Calculated properties

Formula	System	Functional	Remark	e33 [C/m²]
polar o-Hf0.5Zr0.5O2 with 3.12% of the cations replaced by Ba and 1.56% of the O sites left vacant as compensation	coherently strained (001) film, -3% biaxial, disorder represented by one Zr16Hf15BaO63 quasirandom cell, single ferroelectric domain, 1-axis long, 3-axis parallel to the fluorite-referenced polarization	DFT-LDA	not checked against measurements; functionals disagree widely	-0.97